Computed values

| crystal | functional | remark | upper-terrace diffusion barrier (hopping) [eV] | Ea for hopping along the step foot [eV] | downhill hopping barrier across the step, from the upper edge [eV] | ΔEES for the hopping mechanism, ETS(descent) − ETS(terrace) [eV] | Eex for descent of the step (from the upper edge) [eV] | Ehrlich–Schwoebel barrier for exchange (step-descent saddle energy minus terrace saddle energy) [eV] |
|---|---|---|---|---|---|---|---|---|
| single Co adatom at an A step (with a square microfacet) of Re(0001) | r2SCAN+rVV10 | this method missed its lab check on barriers; functionals disagree on its spin | 0.260 | 0.785 | 0.484 | 0.410 | 0.553 | 0.479 |